Calculated properties

[rev-vdW-DF2] the reaction Ru(acac)3* → Ru(CH3C(O)CHC(CH2)O)(acac)2* + H* on Ru(0001) precovered with 5.0 CH3 per nm², 1.59 nm² cell, acac: acetylacetonate (remark: this method missed its lab check on clean surfaces' barriers): E_TS − E_IS, with the adsorbed reactant as initial state = 0.19 eV, coverage-induced shift of the transition-state energy from its clean-surface value, both relative to the gas phase = 2.11 eV
[HSE06] tetragonal perovskite barium metatitanate, Pd substituting for Ba (PdBa) (remark: the perfect host is probably unstable at 0 K; less sure for a partly filled d or f shell; the host's gap is unsure): (2+/+) double donor level above the valence band = 0.37 eV, (2+/+) double donor level below the conduction band = 2.98 eV, (+/0) donor level above the valence band = 0.92 eV, (+/0) donor level below the conduction band = 2.43 eV, (0/-) acceptor level above the valence band = 2.78 eV, (0/-) acceptor level below the conduction band = 0.57 eV
[HSE06] monoclinic zirconium(IV) oxide in P2₁/c, no. 14, O–Nb complex (Oᵢ–Nb_Zr), lowest formation energy configuration for each q (remark: the supercell may bias an open shell's anisotropy; not checked against measurements): formation energy change ΔE_form at the VBM for defect charge -2 and a -1.5% hydrostatic change in cell volume = 8 meV, formation energy change ΔE_form at the VBM for defect charge -2 and a +1.5% hydrostatic change in cell volume = 33 meV, change in defect formation energy at -2% biaxial strain in the (001) plane for charge state -2, with the Fermi level at the VBM = 67 meV, change in defect formation energy at +2% biaxial strain in the (001) plane for charge state -2, with the Fermi level at the VBM = 73 meV, formation energy relative to the unstrained crystal at -1% strain under [100] uniaxial stress, charge -2, Fermi energy at the valence band edge = -15 meV, formation energy relative to the unstrained crystal at +1% strain under [100] uniaxial stress, charge -2, Fermi energy at the valence band edge = 28 meV
[transition-state theory on HSE06-D3(BJ)//r2SCAN+rVV10] Ge(100)-(2×1) with 0.5 ML SH and 0.5 ML H, one of each per dimer, every SH on the same side of the dimer row, reaction S-H* + Si2Cl6 → S-Si(SiCl3)Cl2* + HCl (first ligand exchange; SiCl3 = trichlorosilyl), 1.28 nm² surface cell (remark: r2SCAN+rVV10 missed its lab check on barriers): log10 k_ads→TS (k in s⁻¹) at 300 °C = 4.3, log10 k_ads→TS (k in s⁻¹) at 400 °C = 5.4
[LAK on r2SCAN geometries] amorphous multicomponent oxide with In, Ga and Zn cations in a mole ratio of 2:1:3, O atom (bonded to 2 In and 2 Zn; 2.81 Å from the defect) at interstitial H (charge -1; as H on metal; nearest metals Zn at 1.7 Å, Ga at 1.8 Å, In at 2.6 Å, Ga at 3.0 Å and Zn at 3.0 Å) (remark: such values missed their lab check; a learned potential made the glass; usually not the lowest form at this charge): ¹⁷O C_Q = -3.10 MHz
[G0W0@ωB97X-D3(BJ)//ωB97X-D3(BJ)] gaseous Ti(NEtMe)3, name: tris(ethylmethylamido)titanium (remark: not checked against measurements): IE of occupied level 1, numbered from the top with degenerate levels merged = 6.3 eV, IE of occupied level 2, numbered from the top with degenerate levels merged = 7.8 eV, IE of occupied level 3, numbered from the top with degenerate levels merged = 8.1 eV, IE of occupied level 4, numbered from the top with degenerate levels merged = 10.6 eV, IE of occupied level 5, numbered from the top with degenerate levels merged = 11.0 eV, IE of occupied level 6, numbered from the top with degenerate levels merged = 12.2 eV
[r2SCAN] HfZrO4 in P-1, Ce on Hf's site, an ordered alloy: closest cerium–oxygen distance, charge state -1 = 2.22 angstrom, cerium displacement from the lattice site in the -1 charge state = 0.08 angstrom
[r2SCAN+rVV10] bare Mo(110), loss peak (mostly the antisymmetric C-H stretch of CH3 bonded to N) in the infrared difference spectrum (after less before, reacting groups only, field normal to the surface, 20 cm-1 line width) of the step NMe2* → MeN=CH2* + H* (earlier: NMe2 is adsorbed alone), 1.1 nm² cell (remark: such values missed their lab check in r2SCAN+rVV10; the product may have lower forms): ω_harm = 3028 cm⁻¹
[DD-r2SCAN] m-hafnium(IV) oxide, O–Nb complex (Oᵢ–Nb_Hf), lowest formation energy configuration for each q (remark: not checked against measurements): (-/2-) double acceptor level above the valence band = 4.64 eV, d(E_T − E_V)/dp, -1/-2 level = 27 meV/GPa, pressure coefficient of the depth of the (-1/-2) charge transition level below the conduction band edge = -19 meV/GPa
[transition-state theory on RPBE//r2SCAN+rVV10] Si(100)-(2×1), with one H on each dimer atom, etch step (*Si)2(*SiH)Si(OCH3) + HCl(g) → (*Si)2SiCl(OCH3) + *SiH2 (HCl breaking the Si-Si dimer bond), 1.18 nm² cell (remark: r2SCAN+rVV10 missed its lab check on barriers): log₁₀[r(1 Torr, 25 °C)/s⁻¹] for reaction from the gas phase (r per free site) = -19.9, log₁₀[r(1 Torr, 250 °C)/s⁻¹] for reaction from the gas phase (r per free site) = -10.1, log₁₀[r(1 Torr, 600 °C)/s⁻¹] for reaction from the gas phase (r per free site) = -4.7
[r2SCAN] gallium mononitride in P6₃mc, no. 186, H substituting for N at an a-type threading edge dislocation (TED), Burgers vector 1/3⟨11-20⟩, line along [0001], glide plane (1-100), core structure: 8 ring, one defect per 10.4 Å of line: H nearest-neighbour distance at the dislocation core (q = 0) = 1.67 angstrom, net atomic charge of H at the dislocation core from Löwdin population analysis, charge state 0 = -0.09 e, core-centre distance of the minimum-energy site, charge 0 = 0.6 angstrom, excess Voronoi volume of its most stable site in the clean dislocation core, for charge state 0 = 4.4 %
[CCSD(T)//ωB97X-D3(BJ)] gaseous SnMe3(NSi2H6), name: (disilylamido)trimethyltin (remark: not checked against measurements): vertical IE = 8.98 eV, ionization energy (adiabatic) = 8.42 eV
[r2SCAN+rVV10] rutile-type GeO₂(110) slab with 2.8 HCl per nm² adsorbed on its originally bare surface, 1.07 nm² surface cell (remark: sensitive to the slab's thickness): avg. Bader partial charge prior to modification, surface O binding 1 added H = -1.23 e, mean net atomic charge (Bader) after modification, surface O with 1 added H neighbors = -1.25 e, mean d(O–Ge) of intact back bonds, pre-modification, surface O receiving 1 added H = 1.787 angstrom, mean O–Ge back-bond length after modification, intact back bonds of surface O bonded to 1 added H = 1.916 angstrom
[DD-r2SCAN] α-tin(II) oxide, O-site vacancy (VO), total magnetic moment 1 μB for q = +1 and 0 μB for q = 0 (remark: one charge is never the lowest (negative U); such barriers missed their lab check, and real ones can be far lower): activation barrier for capture of an electron at charge +1, Marcus model = 0.03 eV, E_b,p (classical, CC diagram, q = 0 before capture) = 0.01 eV, E_b (Marcus), hole capture, q = 0 = 0.01 eV
[r2SCAN] trimolybdenum silicide in Pm-3n, no. 223, freestanding (100) thin film (t = 1.41 nm), projected on atom-centered spheres, transport at 300 K along the in-plane <100> axis of higher resistivity, slab of 11 atomic layers ending in Mo/Si planes on both sides: fraction of the ballistic conductance carried by layer 7 from the top (Mo/Si) = 8.1 %, proportion of the total ballistic conductance G_bal in atomic plane 8 from the top (a plane of molybdenum) = 4.8 %, fraction of the ballistic conductance carried by layer 9 from the top (Mo/Si) = 12.8 %, proportion of the total ballistic conductance G_bal in atomic plane 10 from the top (a plane of molybdenum) = 9.0 %, fraction of the ballistic conductance carried by layer 11 from the top (Mo/Si) = 15.4 %
[a mean-field microkinetic model on rev-vdW-DF2 (worse than guessing on published processes)] thermal ALD of Ni on Ni(111) from Ni(CH2CHCH2)Cp, then CH3CH(CH3)OH, doses: 10 Pa for 2 s then 100 Pa for 10 s, with 5 s purges (remark: this model missed its lab check; may miss an oxide, with no Hubbard U; the model has no sink for the precursor's carbon, so any that stays limits growth; no growth of Ni, with solid C favoured; that may be false, as this functional puts deposition too far uphill): net Ni growth per cycle at 100 °C = 0.00 atoms/nm², net Ni growth per cycle at 200 °C = 0.00 atoms/nm², net Ni growth per cycle at 300 °C = 0.00 atoms/nm², net Ni growth per cycle at 400 °C = 0.00 atoms/nm²
[r2SCAN] wurtzite aluminium nitride in P6₃mc, no. 186, Zr–Be complex (ZrAl–BeAl), charge state 0: QTAIM charge of a single N atom 1.2 Å away from the defect centre = -2.15 e, QTAIM charge of a single N atom 1.9 Å away from the defect centre = -2.37 e, 2-atom average of the N net atomic charge (Bader) at 2.7 Å from the defect center = -2.20 e, 2-atom average of the Al net atomic charge (Bader) at 2.7 Å from the defect center = 2.40 e, 2-atom average of the N net atomic charge (Bader) at 2.8 Å from the defect center = -2.40 e, QTAIM charge of a single N atom 3.4 Å away from the defect centre = -2.23 e
[r2SCAN] amorphous InGaZnO4 (cooled at 3 K/ps), In atom (bonded to 5 O; 3.77 Å from the defect) at an O vacancy (charge +2; the missing O was bonded to 2 Ga and 2 Zn; nearest metals Ga at 2.1 Å, Zn at 2.2 Å, Zn at 2.3 Å, Ga at 2.4 Å and In at 3.4 Å) (remark: such values missed their lab check, which had only other elements; a learned potential made the glass): ¹¹⁵In NMR quadrupolar coupling parameter C_Q = -254 MHz, asymmetry parameter η of the electric field gradient tensor = 0.74
[r2SCAN] Au on Si's site with added H near the interface of SiO2 on Si0.75Ge0.25(001) strained to Si, z = 3.6 Å into Si₀.₇₅Ge₀.₂₅, with z = 0 at interface 1 (remark: one site in one model; not checked against measurements): binding energy with respect to free atomic hydrogen for a Fermi level at the Si₀.₇₅Ge₀.₂₅ conduction-band edge (positive means favourable) = 2.00 eV
[ωB97X-D3(BJ)] transition state of the gas-phase ligand exchange Ni(EtCp)2 + AlCl3 → Ni(EtCp)Cl + Al(EtCp)Cl2, step 1 of 2 on the triplet surface: Al–C distance (bond formed in the reaction) = 2.10 angstrom, MBO of the Al–C bond that forms in the reaction = 0.71
[r2SCAN on r2SCAN+rVV10 geometries] amorphous WO3, reaction W-O + H2O → W-OH + H-O of one molecule with one W-O bond, at one 1.83 Å bond picked as typical, with the attacked W bonded to 6 O, and the leaving O to 2 W at an angle of 112° to the bond (remark: barely checked against measurements; a learned potential made the glass; its cells are open ones, with large voids; probably about 0.2 eV too low, to judge by coupled cluster on molecules; the search is unsure in glasses with a metal; the attacked bond doesn't fully break): ΔE‡ (relative to the separated gas molecule and glass) = 0.56 eV
[PBEsol ΔSCF on r2SCAN+rVV10 geometries] β-Si3N4(0001) with 6.0 F and 6.0 NH per nm², Al atom (bonded to 3 C, and to F of the surface) of intact adsorbed AlEt3, coverage 0.67 per nm² (remark: not checked against measurements; at best metastable, as a reacted form is lower): Al 2p3/2 BE shift vs. Al bonded to 3 C in AlEt3(g) = -1.28 eV
[r2SCAN+rVV10] clean, distorted cubic TaN(100) surface, N atom (bonded to 2 C and Hf) of intact adsorbed Hf(NMe2)4, adsorption density 0.65 nm⁻² (remark: the thin slab distorts; the surface is metastable, as it has a lower form): shortest N–C bond = 1.44 angstrom, longest N-C bond distance = 1.45 angstrom, N-Hf bond distance = 2.06 angstrom, height above the topmost non-hydrogen atom of the adsorbate-free surface = 4.1 angstrom
[PBEsol] iridium in Fm-3m, no. 225, randomly distributed substitutional Br on Ir sites, defect-to-lattice-site ratio 2.9:100: RMS atomic displacement from lattice sites = 0.06 angstrom, largest principal strain against the perfect crystal at equal volume, in any cell, uncertain by up to 2 points = 0.1 %